Simulation summary

[r2SCAN] VAlB₃ (Cmcm, no. 63): calculated density = 4.28 g cm⁻³, signed distance to the hull of all other phases (positive above) = 137 meV atom⁻¹, E_coh = 5.71 eV per atom, DOS(EF) = 0.30 per eV per atom
[r2SCAN] Ni3V2O8 (P21/c): magnetic moment per atom = 0.00 μB/atom
[HSEsol] ditellurium chloride (Te₂Cl) (Pnma, no. 62), spin-restricted: formation energy = -0.21 eV per atom
[PBEsol+DMFT at 600 K, paramagnetic] inverse trirutile Cr₂WO₆, double counting: following, kelvin: 600: paramagnetic bandgap Eg calculated with DMFT = 1.6 eV, maximum persistent local moment μ_loc (one Cartesian component, paramagnetic DMFT) = 2.9 μB, largest unscreened (instantaneous) local moment along one axis within DMFT = 3.06 μB
[r2SCAN+rVV10] diaboleite (Pb₂Cu(OH)₄Cl₂): formation energy = -1.18 eV per atom
[r2SCAN] YPb₃ (Pm3̄m, no. 221): DOS(EF)/(mean DOS on the fuller side) = 1.09, electronic density of states (DOS) averaged over the fuller side = 0.60 per eV per atom
[GW (G0W0@r2SCAN)] Hf₃TaO₇N (P1, no. 1): calculated E_gap = 4.70 eV
[PBE] NbPtSn (F4̄3m, no. 216): calculated density = 10.76 g cm⁻³, signed distance to the hull of all other phases (positive above) = 140 meV atom⁻¹, E_coh = 5.56 eV per atom, DOS(EF) = 1.12 per eV per atom